Calculated properties

[r2SCAN] CrFe4Ir [F-43m], recoil-free γ-ray resonance absorption by iridium-193: Ir isomer shift relative to Ir metal = 0.24 mm/s, Ir quadrupole splitting = 0.00 mm/s
[r2SCAN] ordered Ta0.5Nb2.5Ir [P-4m2], recoil-free γ-ray resonance absorption by iridium-193: Ir isomer shift relative to Ir metal = 1.61 mm/s
[r2SCAN] KFeIrO6 [C2], recoil-free γ-ray resonance absorption by iridium-193: Ir isomer shift relative to Ir metal = 1.61 mm/s
[r2SCAN] KIr(HF2)F4 [P1], recoil-free γ-ray resonance absorption by iridium-193: Ir isomer shift relative to Ir metal = -1.79 mm/s
[r2SCAN] Rh5IrAl6 [Cmmm], 193Ir Mössbauer spectrum: Ir isomer shift relative to Ir metal = -0.42 mm/s
[r2SCAN] Ni2IrPd [P4/mmm], 193Ir Mössbauer spectrum: Ir isomer shift relative to Ir metal = 0.68 mm/s
[r2SCAN] HfCrIr2 [P4/mmm], recoil-free γ-ray resonance absorption by iridium-193: Ir isomer shift relative to Ir metal = 0.90 mm/s
[r2SCAN] Nb2IrB2 [Immm], 193Ir Mössbauer spectrum: Ir isomer shift relative to Ir metal = 1.04 mm/s
[r2SCAN] CoRu4Ir4 [I4/mmm], recoil-free γ-ray resonance absorption by iridium-193: Ir isomer shift relative to Ir metal = 0.76 mm/s
[r2SCAN] MnIr2Te6 [C2/m], recoil-free γ-ray resonance absorption by iridium-193: Ir isomer shift relative to Ir metal = -0.65 mm/s
[r2SCAN] Ni2IrPdAl4 [R-3m], recoil-free γ-ray resonance absorption by iridium-193: Ir isomer shift relative to Ir metal = 0.40 mm/s
[r2SCAN] IrSn4 [I41/acd], recoil-free γ-ray resonance absorption by iridium-193: Ir isomer shift relative to Ir metal = -0.38 mm/s
[r2SCAN] Mg3Ir2In [Cmmm], recoil-free γ-ray resonance absorption by iridium-193: Ir isomer shift relative to Ir metal = -0.20 mm/s
[r2SCAN] BaCoIrAs2 [I-4m2], 193Ir Mössbauer spectrum: Ir isomer shift relative to Ir metal = -0.35 mm/s
[r2SCAN+rVV10] IrAt3 [C2/m], recoil-free γ-ray resonance absorption by iridium-193: Ir isomer shift relative to Ir metal = -1.48 mm/s
[r2SCAN] La3RhIrPdSn3 [P-6], recoil-free γ-ray resonance absorption by iridium-193: Ir isomer shift relative to Ir metal = 1.15 mm/s
[r2SCAN] La3NiIr2Sn3 [P-62m], 193Ir Mössbauer spectrum: Ir isomer shift relative to Ir metal = 1.04 mm/s
[r2SCAN] La2Rh3IrGe4 [P-4m2], 193Ir Mössbauer spectrum: Ir isomer shift relative to Ir metal = -0.45 mm/s
[r2SCAN] MnNiIr2 [P4/mmm], 193Ir Mössbauer spectrum: Ir isomer shift relative to Ir metal = 0.73 mm/s
[r2SCAN] CrFeIr2 [Pmmm], recoil-free γ-ray resonance absorption by iridium-193: Ir isomer shift relative to Ir metal = 0.88 mm/s
[r2SCAN] La8IrAu2C [P-1], recoil-free γ-ray resonance absorption by iridium-193: Ir isomer shift relative to Ir metal = 3.24 mm/s
[r2SCAN] MgIr2Al [P4/mmm], recoil-free γ-ray resonance absorption by iridium-193: Ir isomer shift relative to Ir metal = -0.38 mm/s
[r2SCAN] Zr2Ni5Ir [Pbam], recoil-free γ-ray resonance absorption by iridium-193: Ir isomer shift relative to Ir metal = 1.14 mm/s
[r2SCAN] TiVIrAl [F-43m], recoil-free γ-ray resonance absorption by iridium-193: Ir isomer shift relative to Ir metal = 0.73 mm/s, Ir quadrupole splitting = 0.00 mm/s